Calculated properties

r²SCAN predicts that ZrNb<sub>3</sub> (Immm) has a volumetric mass density of 8.02 g/cm3, a formation energy ΔE<sub>cp</sub> relative to the most competing phases of 72 meV per atom, a cohesive energy of the solid of 6.18 eV/atom and an electronic density of states at the Fermi level N(E<sub>F</sub>) of 1.52 per eV per atom.

HSE06 gives TbAgSe<sub>2</sub> (I4<sub>1</sub>md) (remark: 4f levels left out) a theoretical E<sub>g</sub> of 1.43 eV.

r²SCAN predicts that Zr<sub>3</sub>Pd<sub>12</sub>Hg (P4/mmm) has a theoretical E<sub>g</sub> of 0.00 eV.

r²SCAN predicts that Ti<sub>7</sub>TaC<sub>8</sub> (Fm-3m) has an E<sub>f</sub> of -0.98 eV/atom.

G0W0@r²SCAN, with the vacuum from r²SCAN predicts that the (110) surface of AgMg2GaSe4 (I-42m) has a G0W0 ionization potential of 7.16 eV and an electron affinity from one-shot GW of 4.21 eV.

r²SCAN predicts that Fe<sub>3</sub>NiAs<sub>8</sub> (P2/m) has an average volume per atom of 15.5 Å3/atom.

r²SCAN predicts that UHfTa<sub>2</sub>C<sub>4</sub> (R3m) has an average volume per atom of 12.3 Å3/atom.

LDA gives the (1 1 2) facet of Cu<sub>5</sub>Au<sub>6</sub> (Immm) a surface energy per unit area of 1.46 J m-2.

r²SCAN+rVV10 predicts that MgCd3Se4 (P-43m) has a volumetric mass density of 5.06 g/cm3, a formation energy ΔE<sub>cp</sub> relative to the most competing phases of 7 meV per atom and a cohesive energy of the solid of 2.97 eV/atom.

r²SCAN gives LiYSiO<sub>4</sub> (P2<sub>1</sub>/c) an E<sub>f</sub> of -3.27 eV/atom.

r²SCAN gives Ba<sub>5</sub>Bi<sub>3</sub>O (I4/mcm) an E<sub>f</sub> of -1.57 eV/atom.

r²SCAN gives a neutral Cd vacancy in KCdAs (P63/mmc) a total magnetic moment difference (cell with one vacancy minus perfect cell) of 0.00 Bohr magnetons.